First-principles data

SrB₂Se₄ [I422] was studied in HSE06+D3, where its computed direct band gap equals 2.75 eV, its volumetric mass density equals 4.72 g/cm3 and its energy above the lowest-energy combination of other phases equals 6 meV/atom.
Within hybrid DFT (HSE06), SnVO4 [Cmmm] is found to have a computed direct band gap of 2.90 eV, a volumetric mass density of 5.98 g/cm3 and an energy above the lowest-energy combination of other phases of 34 meV/atom.
Sc₂TeO₆ [P321] was studied in hybrid DFT (HSE06), where its computed direct band gap equals 5.07 eV.
Within hybrid DFT (HSE06), Zr₂MoO₆ [P-1] is found to have a computed direct band gap of 1.88 eV and a volumetric mass density of 6.17 g/cm3.
SrCoRuO₅ [P2₁/c] was studied in hybrid DFT (HSE06), where its computed direct band gap equals 1.96 eV, its volumetric mass density equals 5.47 g/cm3 and its energy above the lowest-energy combination of other phases equals 60 meV/atom.
AgScSe₂ [P2₁2₁2₁] was studied in hybrid DFT (HSE06), where its computed direct band gap equals 1.67 eV.
Al2Si2O7 [C2/c] was studied in hybrid DFT (HSE06), where its computed direct band gap equals 7.25 eV.
Within hybrid DFT (HSE06), orthorhombic ZnSiN₂ [Pna2₁] is found to have a computed direct band gap of 5.16 eV, a volumetric mass density of 4.90 g/cm3 and an energy above the lowest-energy combination of other phases of -184 meV/atom.
Mg5SeS4 [R-3m] was studied in hybrid DFT (HSE06), where its computed direct band gap equals 3.89 eV.
Within hybrid DFT (HSE06), CaP₂ [Pna2₁] is found to have a computed direct band gap of 1.76 eV.
Within hybrid DFT (HSE06), AlSi₆P [R3m] is found to have a computed direct band gap of 0.54 eV.
hexagonal InGaO₃ was studied in hybrid DFT (HSE06), where its computed direct band gap equals 3.54 eV, its volumetric mass density equals 6.73 g/cm3 and its energy above the lowest-energy combination of other phases equals 10 meV/atom. In experiments on InGaO3 (β-Ga2O3 type, C2/m), the band gap is 3.3 eV (approximate).